{"compound": "Co2Pt2Ni3", "space_group": "C2/m", "method": "r²SCAN", "volume [Å³ per atom]": 12}